Fe3Ca on amorphous HfO2
functional: r2SCAN meta-GGA
remark: a learned potential made the glass; this method failed a lab check: effective work function on HfO₂
gate electrode EWF: 3.35 eV

NiAs (101̄1) (P6₃/mmc) contact on NaScO₂ (0001) (R3̄m)
functional: r²SCAN+rVV10 with HSE06 band edges
remark: this method failed a lab check: a barrier's change between two metals on one substrate
Φ_Bn: 4.05 eV
Φ_Bp: 1.73 eV

I-42m Cu2ZnGeSe4(101) on I-42d CuGaSe2(101)
functional: r²SCAN+rVV10 with HSE06 band edges
VBM of Cu₂ZnGeSe₄ relative to CuGaSe₂: 0.313 eV
CBM of Cu₂ZnGeSe₄ relative to CuGaSe₂: -0.255 eV

Ca₂PI (101̄4) (R3̄m) with a SrIn₂P₂ (101̄0) (P6₃/mmc) overlayer
functional: r²SCAN+rVV10
W_sep: 0.611 J m⁻²
d_min (film–substrate): 2.57 Å
dipole potential step across the interface: 0.890 eV